First-principles data

Compound & Symmetry & Case & Theory & Remark & Result \\
\hline
GaRh$_5$Y$_6$ & #71 & (001) face, 14.5 Å thick film & DFT-r2SCAN & - & mean nearest-neighbour (NN) spacing 2.879 angstrom; geometric slab thickness excluding atomic radii 12.42 angstrom; shortest interatomic distance 2.751 angstrom \\
ordered Hf$_{0.75}$Zr$_{0.25}$Fe & #123 & (110) face, 11.0 Å thick film & DFT-r2SCAN & - & mean nearest-neighbour (NN) spacing 2.642 angstrom; geometric slab thickness excluding atomic radii 9.102 angstrom; shortest interatomic distance 2.536 angstrom \\
BaY2Ag3 & P4/mmm & (110) surface, 5.2 Å film & DFT-r2SCAN & - & mean nearest-neighbour (NN) spacing 2.975 angstrom; geometric slab thickness excluding atomic radii 3.263 angstrom; shortest interatomic distance 2.835 angstrom \\
RuCuO4 & - & (010) film, about 9 Å thick ({100} on the underlying tetragonal axes), with S for the outermost O & DFT-PBEsol & - & mean nearest-neighbour (NN) spacing 1.869 angstrom; out-of-plane distance between the outermost atoms 9.542 angstrom; nearest-neighbor distance between a substituted site and the rest of the film 2.174 angstrom \\
CrW$_4$Ta$_3$ & #123 & (110) face, 6.7 Å thick film & DFT-r2SCAN & - & mean nearest-neighbour (NN) spacing 2.667 angstrom; geometric slab thickness excluding atomic radii 4.520 angstrom; shortest interatomic distance 2.480 angstrom \\
Ac2S2Te & P-3m1 & (11-20) surface, 9.7 Å film & DFT-HSE06 & - & mean nearest-neighbour (NN) spacing 2.953 angstrom; geometric slab thickness excluding atomic radii 7.520 angstrom; shortest interatomic distance 2.794 angstrom \\
MnFe2Ni & R-3m & (11-20) surface, 7.3 Å film & DFT-PBEsol & doubtful & mean nearest-neighbour (NN) spacing 2.389 angstrom; geometric slab thickness excluding atomic radii 6.296 angstrom; shortest interatomic distance 2.364 angstrom \\
AuGa2 & - & (111) film, about 10 Å thick, with Zn for the outermost Ga & DFT-PBEsol & - & mean nearest-neighbour (NN) spacing 2.575 angstrom; out-of-plane distance between the outermost atoms 7.831 angstrom; nearest-neighbor distance between a substituted site and the rest of the film 2.541 angstrom \\
Bi$_2$NbCaO$_8$ & #65 & (010) face, 7.1 Å thick film & DFT-r2SCAN & - & mean nearest-neighbour (NN) spacing 2.036 angstrom; geometric slab thickness excluding atomic radii 6.705 angstrom; shortest interatomic distance 1.850 angstrom \\
WTaTi & #156 & (11$\bar{2}$0) face, 6.8 Å thick film & DFT-r2SCAN & - & mean nearest-neighbour (NN) spacing 2.688 angstrom; geometric slab thickness excluding atomic radii 4.443 angstrom; shortest interatomic distance 2.662 angstrom \\
BaSrPdAl & R3m & (11-20) surface, 4.4 Å film & DFT-r2SCAN & - & mean nearest-neighbour (NN) spacing 2.757 angstrom; geometric slab thickness excluding atomic radii 3.027 angstrom; shortest interatomic distance 2.450 angstrom \\
FeMnLaSi$_2$ & #119 & (100) face, 4.0 Å thick film & DFT-r2SCAN & - & mean nearest-neighbour (NN) spacing 2.460 angstrom; geometric slab thickness excluding atomic radii 2.909 angstrom; shortest interatomic distance 2.311 angstrom \\
SnGeSe$_3$ & #162 & nanosheet, 1-layer & r2SCAN+rVV10 & - & mean nearest-neighbour (NN) spacing 2.464 angstrom; out-of-plane distance between the outermost atoms 3.746 angstrom; cell parameter a 6.652 angstrom \\
Hf2N2Se & Immm & (010) surface, 12.3 Å film & DFT-HSE06 & - & mean nearest-neighbour (NN) spacing 2.212 angstrom; geometric slab thickness excluding atomic radii 11.10 angstrom; shortest interatomic distance 2.013 angstrom \\
Mo$_2$Ta$_5$ & #166 & (0001) face, 6.5 Å thick film & DFT-r2SCAN & - & mean nearest-neighbour (NN) spacing 2.616 angstrom; geometric slab thickness excluding atomic radii 5.092 angstrom; shortest interatomic distance 2.546 angstrom \\
ZrY$_5$Sb$_6$ & #12 & (010) face, 12.8 Å thick film & DFT-r2SCAN & - & mean nearest-neighbour (NN) spacing 3.003 angstrom; geometric slab thickness excluding atomic radii 11.07 angstrom; shortest interatomic distance 2.938 angstrom \\
InZnCa & #189 & (10$\bar{1}$0) face, 6.3 Å thick film & DFT-r2SCAN & - & mean nearest-neighbour (NN) spacing 2.880 angstrom; geometric slab thickness excluding atomic radii 5.457 angstrom; shortest interatomic distance 2.721 angstrom \\
tetragonal scheelite bismuth vanadate & - & (101) face, 4.7 Å thick film & DFT-r2SCAN & - & mean nearest-neighbour (NN) spacing 1.773 angstrom; geometric slab thickness excluding atomic radii 3.800 angstrom; shortest interatomic distance 1.641 angstrom \\
Rb2TeO2F4 & - & (110) film, about 10 Å thick ({10-10} on the underlying hexagonal axes), with K for the outermost Rb & DFT-PBEsol & - & mean nearest-neighbour (NN) spacing 2.101 angstrom; out-of-plane distance between the outermost atoms 8.482 angstrom; nearest-neighbor distance between a substituted site and the rest of the film 2.704 angstrom \\
MoW$_2$Ta & #216 & (110) face, 6.7 Å thick film & DFT-r2SCAN & - & mean nearest-neighbour (NN) spacing 2.702 angstrom; geometric slab thickness excluding atomic radii 4.521 angstrom; shortest interatomic distance 2.663 angstrom \\
TiMoS4 & Cm & sheet, 1 layer & r2SCAN+D3(BJ) & - & mean nearest-neighbour (NN) spacing 2.405 angstrom; out-of-plane distance between the outermost atoms 3.149 angstrom; cell parameter a 3.242 angstrom; b 11.29 angstrom \\
calcium magnesium oxide (CaMgO$_2$) & - & (010)-oriented film, thickness ≈ 9 Å, Zn substituted for the outermost Mg & DFT-PBEsol & - & mean nearest-neighbour (NN) spacing 2.185 angstrom; out-of-plane distance between the outermost atoms 6.996 angstrom; nearest-neighbor distance between a substituted site and the rest of the film 2.131 angstrom \\
PdSc$_2$Si$_2$ & - & (100)-oriented film, ~13 Å thick, indexed on the ordered crystal's axes, outermost Sc replaced by Zr & DFT-PBEsol & - & mean nearest-neighbour (NN) spacing 2.545 angstrom; out-of-plane distance between the outermost atoms 11.53 angstrom; nearest-neighbor distance between a substituted site and the rest of the film 2.737 angstrom \\
CuPd$_2$Zr & - & (100)-oriented film, thickness ≈ 8 Å, indexed as {110} in the underlying tetragonal cell, Au substituted for the outermost Cu & DFT-PBEsol & - & mean nearest-neighbour (NN) spacing 2.716 angstrom; out-of-plane distance between the outermost atoms 6.247 angstrom; nearest-neighbor distance between a substituted site and the rest of the film 2.837 angstrom \\